DFT results

hydroxylated bixbyite In2O3(111), with 3.4 bridging OH per nm², after adsorbing 2.3 HCl per nm² (1.78 nm² cell) was studied in rev-vdW-DF2//r2SCAN+rVV10 (remark: a rebuilt layer, which a real surface needn't reach), where its change in vacuum level on surface modification, aligned to the potential in the slab interior equals 0.99 eV.
hydroxylated monoclinic HfO2(001) with 7.6 μ-OH per nm², after adsorbing 0.9 HCl/nm² (periodic surface cell, 1.05 nm² in area) was studied in r2SCAN+rVV10, where its change in vacuum level on surface modification, aligned to the potential in the slab interior equals 0.06 eV.
Within HSE06//r2SCAN+rVV10, initially unpassivated GaAs(110) with chlorine adsorbed to an areal density of 13.3 atoms/nm² (periodic surface cell, 1.35 nm² in area) (remark: a rebuilt layer, which a real surface needn't reach; r2SCAN+rVV10 missed its lab check on level shifts) is found to have a change in vacuum level on surface modification, aligned to the potential in the slab interior of 2.04 eV.
β-Si3N4(10-10) after exchange of 4.5 N/nm² for F at a F:N ratio of 3:1, starting from the bare surface (periodic surface cell, 1.32 nm² in area) was studied in RPBE//r2SCAN+rVV10 (remark: a rebuilt layer, which a real surface needn't reach), where its change in vacuum level on surface modification, aligned to the potential in the slab interior equals 0.78 eV.